Calculated properties

Within PET-OMat-S (machine-learned potential), BeCd3S2Te2 (R3m) is found to have a K0 of 46 GPa.

Within DFT-HSE06, monoclinic Ag2Al (C2/m, monoclinic) is found to have a mean density of states in a window of roughly ±0.2 eV centred on EF of 0.226 states/eV per atom.

RbAgTiF6 (P312) was studied in SevenNet-l3i5+D3(BJ) (machine-learned potential) (remark: without LO-TO splitting), where its ω_max(Γ) equals 558 cm-1.

tetragonal CuIn4Ni2 (I4/mmm, tetragonal) was studied in DFT-PBEsol, where its room-temperature resistivity equals 11.8 uOhm cm.

B2 CuPd (Pm-3m, cubic) (biaxial ε∥ = -1.5%, (111) plane) was studied in DFT (LDA), where its min. optical phonon freq. at Γ (imag. as negative) equals 222.3 cm-1.

Within DFT-HSE06, tetragonal Co2CuHf3 (P4/mmm, tetragonal) is found to have a min. optical phonon freq. at Γ (imag. as negative) of 37.96 cm-1.

orthorhombic CN (Pnnm, orthorhombic) (+0.5% [010] uniaxial strain) was studied in MACE-MPA-0+D3(BJ) (machine-learned potential), where its elastic strain energy equals 0.170 meV atom⁻¹ and its applied uniaxial stress (σ > 0 for tension) equals 1.771 GPa.

orthorhombic AsIn3P2 (C222, orthorhombic) was studied in PET-OMAD-S+D3(BJ) (machine-learned potential), where its K0 equals 66 GPa.